Au4In10Bi in #2, neutral bismuth antisite on the gold site (site 2 of 2), 30-atom cell, from the pure elements by PBEsol → formation enthalpy 1.5 eV
BaFe2Al9 in P6/mmm, neutral Fe vacancy, 24-atom cell, from the pure elements by PBEsol → formation enthalpy 1.6 eV
Ti3TaN in #221, neutral missing titanium atom, 40-atom cell, from the pure elements by r²SCAN → formation enthalpy 4.5 eV
Bi2Sb4S2Te7 in #156, neutral missing tellurium atom (site 3 of 7), 45-atom cell, from the pure elements by r²SCAN+D3(BJ) → formation enthalpy 1.5 eV
Ag2FeGeSe4 in Pmn21, neutral Ge interstitial, 32-atom cell, from the pure elements by TM (remark: doubtful: it includes the strain energy of another functional's geometry) → formation enthalpy 0.9 eV
Hf2NbAl in #123, neutral niobium antisite on the hafnium site, 32-atom cell, from the pure elements by r²SCAN → formation enthalpy -0.1 eV
MgIr2In in P4/mmm, neutral Ir-on-In antisite, 32-atom cell, from the pure elements by HSE06 (remark: doubtful: it includes the strain energy of another functional's geometry) → formation enthalpy 1.8 eV
CoPdSi in #129, neutral silicon antisite on the palladium site, 24-atom cell, from the pure elements by PET-OMat-S (machine-learned potential) → formation enthalpy 1.0 eV